We ran HSE06 + Boltzmann transport with a constant mean free path on EuGe2-type CaSi2 (r2SCAN structure) (remark: the same calculation in r2SCAN missed its lab check; the mean Hall coefficient's sign depends on the scattering that is assumed) and found that its ordinary weak-field Hall coefficient at 295 K (negative if electron-like) (field along a) is -5.67 ×10⁻¹⁰ m³/C, its ordinary weak-field Hall coefficient at 295 K (negative if electron-like) (field along c) is -16.3 ×10⁻¹⁰ m³/C and its ordinary weak-field Hall coefficient at 295 K (negative if electron-like) (averaged over directions) is -9.21 ×10⁻¹⁰ m³/C.
When BaPt2Cd4 [P42/mnm, #136] (r2SCAN structure) is calculated with PBEsol + Boltzmann transport with a constant relaxation time (remark: the same calculation in r2SCAN missed its lab check on Hall coefficients for a constant mean free path), the ordinary weak-field Hall coefficient at 295 K (negative if electron-like) (field along a) is 1.80 ×10⁻¹⁰ m³/C, the ordinary weak-field Hall coefficient at 295 K (negative if electron-like) (field along c) is 4.19 ×10⁻¹⁰ m³/C and the ordinary weak-field Hall coefficient at 295 K (negative if electron-like) (averaged over directions) is 2.60 ×10⁻¹⁰ m³/C.
When Mg2Ga5 [I4/mmm, #139] (r2SCAN structure) is calculated with r²SCAN + Boltzmann transport with a constant mean free path (remark: this method missed its lab check; a component's sign depends on the scattering that is assumed), the ordinary weak-field Hall coefficient at 295 K (negative if electron-like) (field along a) is 4.84 ×10⁻¹⁰ m³/C, the ordinary weak-field Hall coefficient at 295 K (negative if electron-like) (field along c) is -0.501 ×10⁻¹⁰ m³/C and the ordinary weak-field Hall coefficient at 295 K (negative if electron-like) (averaged over directions) is 3.06 ×10⁻¹⁰ m³/C.
We ran PBEsol + Boltzmann transport with a constant mean free path on LaAu [Cmcm, #63] (r2SCAN structure, axes a < c < b) (remark: the same calculation in r2SCAN missed its lab check; the mean Hall coefficient's sign depends on the scattering that is assumed) and found that its ordinary weak-field Hall coefficient at 295 K (negative if electron-like) (field along a) is 0.214 ×10⁻¹⁰ m³/C, its ordinary weak-field Hall coefficient at 295 K (negative if electron-like) (field along b) is -0.526 ×10⁻¹⁰ m³/C, its ordinary weak-field Hall coefficient at 295 K (negative if electron-like) (field along c) is 1.82 ×10⁻¹⁰ m³/C and its ordinary weak-field Hall coefficient at 295 K (negative if electron-like) (averaged over directions) is 0.501 ×10⁻¹⁰ m³/C.
When LiPdH [P4/mmm] is calculated with RPBE + Boltzmann transport with electron-phonon scattering (remark: the same calculation in r2SCAN missed its lab check on Hall coefficients for a constant mean free path; the phonons aren't converged), the ordinary weak-field Hall coefficient at 295 K (negative if electron-like) (field along a) is -6.11 ×10⁻¹⁰ m³/C, the ordinary weak-field Hall coefficient at 295 K (negative if electron-like) (field along c) is -0.054 ×10⁻¹⁰ m³/C, the ordinary weak-field Hall coefficient at 295 K (negative if electron-like) (averaged over directions) is -4.09 ×10⁻¹⁰ m³/C and the phonon-limited Hall mobility at 295 K (from the means over directions) is 29 cm²/(V s).
When La2Al3Ge4 [Cmce, #64] (r2SCAN structure, axes a < c < b) is calculated with LAK + Boltzmann transport with a constant mean free path (remark: the same calculation in r2SCAN missed its lab check; the mean Hall coefficient's sign depends on the scattering that is assumed; so anisotropic that a polycrystal's value can lie far from the mean), the ordinary weak-field Hall coefficient at 295 K (negative if electron-like) (field along a) is -6.48 ×10⁻¹⁰ m³/C, the ordinary weak-field Hall coefficient at 295 K (negative if electron-like) (field along b) is 4.03 ×10⁻¹⁰ m³/C, the ordinary weak-field Hall coefficient at 295 K (negative if electron-like) (field along c) is -4.69 ×10⁻¹⁰ m³/C and the ordinary weak-field Hall coefficient at 295 K (negative if electron-like) (averaged over directions) is -2.38 ×10⁻¹⁰ m³/C.
When TiPdGe [P-62m, #189] (r2SCAN structure) is calculated with r²SCAN + Boltzmann transport with a constant mean free path (remark: this method missed its lab check; the mean Hall coefficient's sign depends on the scattering that is assumed; the bands' parts of the mean Hall coefficient nearly cancel, so unequal scattering could change even its sign), the ordinary weak-field Hall coefficient at 295 K (negative if electron-like) (field along a) is -4.51 ×10⁻¹⁰ m³/C, the ordinary weak-field Hall coefficient at 295 K (negative if electron-like) (field along c) is 1.42 ×10⁻¹⁰ m³/C and the ordinary weak-field Hall coefficient at 295 K (negative if electron-like) (averaged over directions) is -2.54 ×10⁻¹⁰ m³/C.
When SrPtSn [Pnma] (r2SCAN structure, axes b < a < c) is calculated with LAK + Boltzmann transport with a constant mean free path (remark: the same calculation in r2SCAN missed its lab check; the mean Hall coefficient's sign depends on the scattering that is assumed), the ordinary weak-field Hall coefficient at 295 K (negative if electron-like) (field along a) is 1.95 ×10⁻¹⁰ m³/C, the ordinary weak-field Hall coefficient at 295 K (negative if electron-like) (field along b) is -1.94 ×10⁻¹⁰ m³/C, the ordinary weak-field Hall coefficient at 295 K (negative if electron-like) (field along c) is -0.533 ×10⁻¹⁰ m³/C and the ordinary weak-field Hall coefficient at 295 K (negative if electron-like) (averaged over directions) is -0.175 ×10⁻¹⁰ m³/C.
We ran r²SCAN + Boltzmann transport with a constant mean free path on CrB-type NbB (r2SCAN structure, axes c < a < b) (remark: this method missed its lab check) and found that its ordinary weak-field Hall coefficient at 295 K (negative if electron-like) (field along a) is -5.28 ×10⁻¹⁰ m³/C, its ordinary weak-field Hall coefficient at 295 K (negative if electron-like) (field along b) is -3.91 ×10⁻¹⁰ m³/C, its ordinary weak-field Hall coefficient at 295 K (negative if electron-like) (field along c) is -8.34 ×10⁻¹⁰ m³/C and its ordinary weak-field Hall coefficient at 295 K (negative if electron-like) (averaged over directions) is -5.84 ×10⁻¹⁰ m³/C.
When LaAuCd [P-62m] (r2SCAN structure) is calculated with LAK + Boltzmann transport with a constant mean free path (remark: the same calculation in r2SCAN missed its lab check; a component's sign depends on the scattering that is assumed), the ordinary weak-field Hall coefficient at 295 K (negative if electron-like) (field along a) is -0.215 ×10⁻¹⁰ m³/C, the ordinary weak-field Hall coefficient at 295 K (negative if electron-like) (field along c) is 2.61 ×10⁻¹⁰ m³/C and the ordinary weak-field Hall coefficient at 295 K (negative if electron-like) (averaged over directions) is 0.727 ×10⁻¹⁰ m³/C.
When NiAs-type PtPb (r2SCAN structure) is calculated with r²SCAN + Boltzmann transport with a constant relaxation time (remark: this method missed its lab check on Hall coefficients for a constant mean free path; the mean Hall coefficient's sign depends on the scattering that is assumed), the ordinary weak-field Hall coefficient at 295 K (negative if electron-like) (field along a) is 0.111 ×10⁻¹⁰ m³/C, the ordinary weak-field Hall coefficient at 295 K (negative if electron-like) (field along c) is 0.058 ×10⁻¹⁰ m³/C and the ordinary weak-field Hall coefficient at 295 K (negative if electron-like) (averaged over directions) is 0.093 ×10⁻¹⁰ m³/C.
When Ba3Cd2As4 [C2/m, #12] (r2SCAN structure, axes b < c < a) is calculated with LAK + Boltzmann transport with a constant relaxation time (remark: the same calculation in r2SCAN missed its lab check on Hall coefficients for a constant mean free path; without dispersion, so weakly bound layers or chains may lie too far apart; its Fermi surface is small, so slight doping could change this greatly; it has a gap, or nearly one, in some functional, so may be no metal; a component's sign depends on the scattering that is assumed; so anisotropic that a polycrystal's value can lie far from the mean), the ordinary weak-field Hall coefficient at 295 K (negative if electron-like) (averaged over directions) is 588 ×10⁻¹⁰ m³/C.
When Lu5Au2Te2 [Cmce] (r2SCAN structure, axes b < c < a) is calculated with HSE06 + Boltzmann transport with a constant mean free path (remark: the same calculation in r2SCAN missed its lab check; without dispersion, so weakly bound layers or chains may lie too far apart; so anisotropic that a polycrystal's value can lie far from the mean), the ordinary weak-field Hall coefficient at 295 K (negative if electron-like) (field along a) is 5.99 ×10⁻¹⁰ m³/C, the ordinary weak-field Hall coefficient at 295 K (negative if electron-like) (field along b) is -2.82 ×10⁻¹⁰ m³/C, the ordinary weak-field Hall coefficient at 295 K (negative if electron-like) (field along c) is 29.0 ×10⁻¹⁰ m³/C and the ordinary weak-field Hall coefficient at 295 K (negative if electron-like) (averaged over directions) is 10.7 ×10⁻¹⁰ m³/C.
We ran LAK + Boltzmann transport with a constant mean free path on Zr2CuGe4 [Cmcm, #63] (r2SCAN structure, axes c < a < b) (remark: the same calculation in r2SCAN missed its lab check; so anisotropic that a polycrystal's value can lie far from the mean) and found that its ordinary weak-field Hall coefficient at 295 K (negative if electron-like) (field along a) is 11.6 ×10⁻¹⁰ m³/C, its ordinary weak-field Hall coefficient at 295 K (negative if electron-like) (field along b) is 2.50 ×10⁻¹⁰ m³/C, its ordinary weak-field Hall coefficient at 295 K (negative if electron-like) (field along c) is 12.6 ×10⁻¹⁰ m³/C and its ordinary weak-field Hall coefficient at 295 K (negative if electron-like) (averaged over directions) is 8.90 ×10⁻¹⁰ m³/C.
We ran PBEsol + Boltzmann transport with a constant mean free path on Ta5Sb4 [I4/m, #87] (r2SCAN structure) (remark: the same calculation in r2SCAN missed its lab check; a component's sign depends on the scattering that is assumed) and found that its ordinary weak-field Hall coefficient at 295 K (negative if electron-like) (field along a) is 0.441 ×10⁻¹⁰ m³/C, its ordinary weak-field Hall coefficient at 295 K (negative if electron-like) (field along c) is -12.9 ×10⁻¹⁰ m³/C and its ordinary weak-field Hall coefficient at 295 K (negative if electron-like) (averaged over directions) is -4.00 ×10⁻¹⁰ m³/C.
We ran HSE06 + Boltzmann transport with a constant mean free path on CrB4 [Pnnm, #58] (r2SCAN structure, axes c < a < b) (remark: the same calculation in r2SCAN missed its lab check; so anisotropic that a polycrystal's value can lie far from the mean) and found that its ordinary weak-field Hall coefficient at 295 K (negative if electron-like) (field along a) is 6.02 ×10⁻¹⁰ m³/C, its ordinary weak-field Hall coefficient at 295 K (negative if electron-like) (field along b) is -84.9 ×10⁻¹⁰ m³/C, its ordinary weak-field Hall coefficient at 295 K (negative if electron-like) (field along c) is 21.8 ×10⁻¹⁰ m³/C and its ordinary weak-field Hall coefficient at 295 K (negative if electron-like) (averaged over directions) is -19.0 ×10⁻¹⁰ m³/C.